Formula	Case	Method	Remark	Transition level below conduction band (+1/-1) [eV]
substitutional chlorine impurity (Cl_O) in an amorphous oxide of Ga and Zn in the atomic ratio 1:2	original O-site coordination: 1 Ga + 3 Zn at 1.85, 1.97, 2.02 and 2.12 Å, respectively	DD-PBE0	a learned potential made the glass; not checked against measurements; one site in one model; the ion has left its site, so it's more like an interstitial near a neutral vacancy	0.46